Relaxed structures from a DFT study of PH3 adsorbed on α-cristobalite SiO2(101) with 4.9 Si-H per nm²

They can include metastable forms and reference structures, such as a clean host or a free molecule. Learned potentials proposed many of the starting structures, and made any amorphous part.

A slab (H19O56PSi32), relaxed in r2SCAN+rVV10 with the first 40 atoms held:
108
Lattice="12.8567 0 0 -2.0524 12.6918 0 0 0 25" pbc="T T F"
H 7.08 2.814 5
H 3.353 5.987 5
H -0.375 9.16 5
H 8.755 12.333 5
H 1.73 0.184 5.474
H 10.859 3.357 5.474
H 7.132 6.53 5.474
H 3.405 9.703 5.474
O 5.86 1.102 6.332
O 2.133 4.275 6.332
O 11.262 7.448 6.332
O 7.535 10.621 6.332
Si 6.589 2.542 6.355
Si 2.862 5.715 6.355
Si -0.866 8.888 6.355
Si 8.264 12.061 6.355
Si 2.254 0.294 6.843
O 9.267 0.518 6.773
Si 11.383 3.467 6.843
O 5.539 3.691 6.773
Si 7.656 6.64 6.843
O 1.812 6.864 6.773
Si 3.929 9.813 6.843
O 10.941 10.037 6.773
O 0 2.816 6.898
O 9.129 5.989 6.898
O 5.402 9.162 6.898
O 1.675 12.335 6.898
Si 5.232 0.017 7.345
O 2.383 1.84 7.29
Si 1.505 3.19 7.345
O 11.512 5.013 7.29
Si 10.634 6.363 7.345
O 7.785 8.186 7.29
Si 6.907 9.536 7.345
O 4.058 11.358 7.29
O 7.806 2.577 7.414
O 4.078 5.75 7.414
O 0.351 8.923 7.414
O 9.48 12.096 7.414
Si 9.104 1.719 7.845
Si 5.376 4.892 7.845
Si 1.649 8.065 7.845
Si 10.778 11.238 7.845
O 10.408 2.673 7.865
O 6.681 5.846 7.865
O 2.953 9.019 7.865
O -0.774 12.192 7.865
O 5.264 0.641 8.836
O 1.537 3.816 8.835
O 10.666 6.989 8.835
O 6.942 10.165 8.834
O 8.9 1.124 9.329
O 5.172 4.301 9.331
O 1.444 7.474 9.331
O 10.575 10.644 9.329
Si 4.702 0.36 10.321
O 0.228 2.104 10.322
Si 0.976 3.537 10.321
O 9.363 5.277 10.325
Si 10.107 6.712 10.322
O 5.636 8.445 10.307
Si 6.379 9.881 10.318
O 1.903 11.618 10.319
O 3.658 1.518 10.737
O -0.067 4.697 10.735
O 9.063 7.87 10.736
O 5.333 11.037 10.734
Si 9.508 1.274 10.819
Si 5.781 4.449 10.82
Si 2.054 7.623 10.82
Si -1.676 10.795 10.819
O 10.976 0.608 10.897
O 7.25 3.785 10.895
O 3.523 6.96 10.893
O -0.209 10.126 10.899
O 9.654 2.826 11.25
O -1.526 12.347 11.248
Si 12.484 0.999 11.343
Si 8.758 4.171 11.343
O 5.922 5.999 11.259
Si 5.033 7.35 11.339
O 2.197 9.173 11.258
Si 1.299 10.518 11.344
O 5.905 0.389 11.401
O 2.183 3.567 11.396
O 11.314 6.746 11.397
O 7.579 9.91 11.401
O 8.519 0.504 11.835
Si 3.493 2.713 11.824
O 4.796 3.672 11.835
Si -0.235 5.889 11.826
O 1.07 6.848 11.839
Si 8.895 9.063 11.826
O 10.191 10.03 11.837
Si 5.168 12.232 11.824
H 12.521 1.516 12.719
H 8.794 4.687 12.72
H 5.076 7.885 12.707
H 1.335 11.04 12.718
H 3.31 2.178 13.177
H -0.42 5.352 13.177
H 8.714 8.524 13.177
H 4.988 11.692 13.175
H 3.387 5.522 13.332
H 2.719 7.138 14.416
P 2.813 5.735 14.61
H 4.078 5.828 15.246

A slab (H19O56PSi32), relaxed in r2SCAN+rVV10 with the first 40 atoms held:
108
Lattice="12.8567 0 0 -2.0524 12.6918 0 0 0 25" pbc="T T F"
H 7.08 2.814 5
H 3.353 5.987 5
H -0.375 9.16 5
H 8.755 12.333 5
H 1.73 0.184 5.474
H 10.859 3.357 5.474
H 7.132 6.53 5.474
H 3.405 9.703 5.474
O 5.86 1.102 6.332
O 2.133 4.275 6.332
O 11.262 7.448 6.332
O 7.535 10.621 6.332
Si 6.589 2.542 6.355
Si 2.862 5.715 6.355
Si -0.866 8.888 6.355
Si 8.264 12.061 6.355
Si 2.254 0.294 6.843
O 9.267 0.518 6.773
Si 11.383 3.467 6.843
O 5.539 3.691 6.773
Si 7.656 6.64 6.843
O 1.812 6.864 6.773
Si 3.929 9.813 6.843
O 10.941 10.037 6.773
O 0 2.816 6.898
O 9.129 5.989 6.898
O 5.402 9.162 6.898
O 1.675 12.335 6.898
Si 5.232 0.017 7.345
O 2.383 1.84 7.29
Si 1.505 3.19 7.345
O 11.512 5.013 7.29
Si 10.634 6.363 7.345
O 7.785 8.186 7.29
Si 6.907 9.536 7.345
O 4.058 11.358 7.29
O 7.806 2.577 7.414
O 4.078 5.75 7.414
O 0.351 8.923 7.414
O 9.48 12.096 7.414
Si 9.104 1.719 7.846
Si 5.376 4.892 7.845
Si 1.649 8.065 7.844
Si 10.778 11.239 7.845
O 10.408 2.673 7.865
O 6.68 5.846 7.865
O 2.953 9.019 7.865
O -0.773 12.191 7.864
O 5.265 0.642 8.835
O 1.542 3.821 8.833
O 10.666 6.987 8.837
O 6.94 10.161 8.836
O 8.897 1.128 9.332
O 5.172 4.298 9.329
O 1.445 7.47 9.329
O 10.575 10.65 9.332
Si 4.708 0.363 10.322
O 0.242 2.088 10.295
Si 0.976 3.527 10.315
O 9.356 5.266 10.313
Si 10.103 6.7 10.32
O 5.628 8.446 10.316
Si 6.378 9.877 10.32
O 1.916 11.618 10.328
O 3.663 1.519 10.739
O -0.073 4.681 10.735
O 9.056 7.855 10.739
O 5.335 11.037 10.738
Si 9.514 1.274 10.819
Si 5.778 4.447 10.82
Si 2.05 7.616 10.819
Si -1.673 10.795 10.823
O 10.984 0.617 10.884
O 7.244 3.777 10.899
O 3.519 6.95 10.898
O -0.203 10.131 10.893
O 5.926 5.999 11.25
Si 12.491 1.004 11.34
O 9.648 2.823 11.261
Si 8.752 4.169 11.341
Si 5.027 7.342 11.339
O 2.197 9.166 11.256
Si 1.304 10.515 11.345
O -1.531 12.343 11.266
O 5.917 0.401 11.395
O 2.176 3.56 11.399
O 11.305 6.725 11.401
O 7.582 9.904 11.398
O 8.533 0.494 11.839
Si 3.491 2.714 11.826
O 4.788 3.681 11.837
Si -0.236 5.876 11.822
O 1.062 6.842 11.832
Si 8.897 9.054 11.822
O 10.202 10.006 11.831
Si 5.171 12.234 11.822
H 12.542 1.565 12.695
H 8.789 4.697 12.714
H 5.066 7.864 12.714
H 1.339 11.031 12.721
H 3.311 2.177 13.178
H -0.414 5.339 13.175
H 8.714 8.521 13.177
H 4.984 11.699 13.174
H 7.535 11.072 14.125
P 8.485 12.095 14.373
H 9.554 0.305 14.855
H 8.789 11.607 15.671

A slab (H19O56PSi32), relaxed in r2SCAN+rVV10 with the first 40 atoms held:
108
Lattice="12.8567 0 0 -2.0524 12.6918 0 0 0 25" pbc="T T F"
H 7.08 2.814 5
H 3.353 5.987 5
H -0.375 9.16 5
H 8.755 12.333 5
H 1.73 0.184 5.474
H 10.859 3.357 5.474
H 7.132 6.53 5.474
H 3.405 9.703 5.474
O 5.86 1.102 6.332
O 2.133 4.275 6.332
O 11.262 7.448 6.332
O 7.535 10.621 6.332
Si 6.589 2.542 6.355
Si 2.862 5.715 6.355
Si -0.866 8.888 6.355
Si 8.264 12.061 6.355
Si 2.254 0.294 6.843
O 9.267 0.518 6.773
Si 11.383 3.467 6.843
O 5.539 3.691 6.773
Si 7.656 6.64 6.843
O 1.812 6.864 6.773
Si 3.929 9.813 6.843
O 10.941 10.037 6.773
O 0 2.816 6.898
O 9.129 5.989 6.898
O 5.402 9.162 6.898
O 1.675 12.335 6.898
Si 5.232 0.017 7.345
O 2.383 1.84 7.29
Si 1.505 3.19 7.345
O 11.512 5.013 7.29
Si 10.634 6.363 7.345
O 7.785 8.186 7.29
Si 6.907 9.536 7.345
O 4.058 11.358 7.29
O 7.806 2.577 7.414
O 4.078 5.75 7.414
O 0.351 8.923 7.414
O 9.48 12.096 7.414
Si 9.104 1.719 7.844
Si 5.376 4.892 7.844
Si 1.649 8.065 7.845
Si 10.778 11.238 7.844
O 10.408 2.673 7.865
O 6.681 5.846 7.865
O 2.954 9.018 7.865
O -0.774 12.192 7.865
O 5.26 0.642 8.836
O 1.54 3.815 8.835
O 10.668 6.991 8.834
O 6.941 10.161 8.836
O 8.901 1.123 9.328
O 5.172 4.3 9.329
O 1.443 7.473 9.331
O 10.574 10.643 9.329
Si 4.701 0.356 10.322
O 0.235 2.098 10.319
Si 0.983 3.531 10.322
O 9.376 5.27 10.321
Si 10.112 6.708 10.321
O 5.646 8.434 10.312
Si 6.382 9.872 10.32
O 1.91 11.609 10.315
O 3.649 1.503 10.748
O -0.064 4.688 10.736
O 9.066 7.862 10.74
O 5.334 11.027 10.739
Si 9.511 1.269 10.817
Si 5.787 4.438 10.817
Si 2.059 7.617 10.818
Si -1.672 10.79 10.818
O 10.979 0.603 10.891
O 7.26 3.78 10.878
O 3.528 6.957 10.884
O -0.205 10.121 10.893
O -1.524 12.341 11.25
Si 12.487 0.994 11.339
O 9.659 2.82 11.252
Si 8.764 4.166 11.337
O 5.927 5.987 11.26
Si 5.036 7.336 11.34
O 2.198 9.165 11.263
Si 1.302 10.512 11.34
O 5.909 0.384 11.396
O 2.188 3.563 11.398
O 11.321 6.743 11.395
O 7.585 9.907 11.4
O 8.523 0.496 11.832
Si 3.498 2.709 11.83
O 4.816 3.642 11.824
Si -0.229 5.884 11.82
O 1.077 6.839 11.837
Si 8.899 9.059 11.826
O 10.198 10.022 11.836
Si 5.17 12.226 11.822
H 12.521 1.513 12.715
H 8.793 4.684 12.713
H 5.079 7.877 12.706
H 1.335 11.038 12.714
H 3.311 2.178 13.184
H -0.417 5.349 13.173
H 8.718 8.522 13.179
H 4.989 11.692 13.176
P 3.083 5.854 14.383
H 2.698 7.219 14.382
H 1.789 5.411 14.761
H 3.544 5.898 15.725
